MACE-MPA-0 (machine-learned potential) run on chalcopyrite As2BeSi finished: enthalpy of formation = -0.2 eV atom⁻¹
LDA run on CaGe (001) surface in #63, t_film = 11.8 Å (remark: doubtful) finished: electronic DOS in a window of about ±0.2 eV centered on the Fermi energy = 0.246 states/eV per atom
PBE run on GeSi2N4 in Pm (remark: doubtful: it includes the strain energy of another functional's geometry) finished: enthalpy of formation = -0.8 eV atom⁻¹
PBE run on rutile-type IrO2 (100) surface, t_film = 4.5 Å finished: average distance from each atom to its closest neighbor = 1.966 Å, film thickness measured between the outermost atomic centers = 4.112 Å, minimum interatomic distance = 1.965 Å
HSE06@PBE run on CaMgWMoO8 in I-4 finished: calculated energy band gap = 4.9 eV
PBE run on Sc3Al2N5 in R-3m, neutral Sc vacancy (site 1 of 2), 40-atom cell (remark: doubtful: the moment doesn't fit the electron count, so bands are partly filled on this k-mesh) finished: net spin magnetization integrated over the cell = 1.168 Bohr magnetons, highest spin moment of any atom = 0.253 Bohr magnetons
PET-MAD-S 1.6+D3(BJ) (machine-learned potential) run on InSb3Se3Te3 in #1, v_Te^{×} center (next to 2 In and 1 Sb), relative to the pure elements, supercell of 30 atoms finished: energy of formation = 1.5 eV
PBE run on CaMoO4, (001) film, about 8 Å thick, with Se for the outermost O finished: electron affinity = 4.9 eV